First-principles data

[DFT-PBE] LaIn3 (space group Pm-3m, #221), Ba_La, 1 out of 8: average DOS within approximately ±0.4 eV of the Fermi level = 0.489 states/eV per atom
[PBE+D3(BJ)] MoSeTe (space group P3m1, #156), atomically thin sheet, number of layers: 2: cleavage energy = 0.6 J/m²
[PBE+D3] BaSi (space group Cmcm, #63): average DOS within approximately ±0.2 eV of the Fermi level = 0.334 states/eV per atom, avg. Fermi velocity v_F = 2.875 10⁵ m/s
[DFT-PBEsol] CaSi2, (11-20) surface slab, thickness of about 12 Å, with substitution of the outermost Ca by Ba: average DOS within approximately ±0.2 eV of the Fermi level = 0.256 states/eV per atom
[DFT-r2SCAN] Mg2CdZnO4 (space group P3m1, #156), v_Zn⁰, 32 atoms/cell: total magnetic moment per cell = 2 Bohr magnetons, largest single-site spin moment (m_max) = 0.471 Bohr magnetons
[r2SCAN+D4] In8N5P3 (space group P3m1, #156), S_P (site 3 of 3), 11.1% S doping: calculated energy separation between the highest filled and lowest empty states = 0.000 eV
[DFT-r2SCAN] SrSnP (space group P4/nmm, #129), v_P⁰, 24 atoms/cell: average DOS within approximately ±0.4 eV of the Fermi level = 0.237 states/eV per atom
[DFT-PBE] TaSi2 (space group P3_212, #153), As_Si, 1 out of 18 (remark: doubtful: it includes the strain energy of another functional's geometry): substitutional energy = 0.7 eV
[DFT-PBE] BiSI(010) surface (space group Pnma, #62), 4.2 Å slab: nearest-neighbor distance averaged over all atoms = 2.766 angstrom, z_max − z_min of the slab's atomic positions = 3.597 angstrom, separation of the closest pair of atoms = 2.550 angstrom
[SCAN] Sc4Au4Sn3Ge (space group P-43m, #215): volume = 21 A^3/atom
[DFT-PBE] Pd3IrPt2Ge3 (space group Pm, #6) (remark: doubtful: it includes the strain energy of another functional's geometry): alloy formation enthalpy from the Pm parent compounds PdPtGe and PdIrGe = 9.603 meV per atom
[DFT-r2SCAN] PdNi3 (space group P4/mmm, #123), Ag_Pd, 25% Ag doping (remark: doubtful: the average over energy may be far from the value at the Fermi level itself, and can even change the other way): spin polarization ratio near the Fermi energy = -73.49 %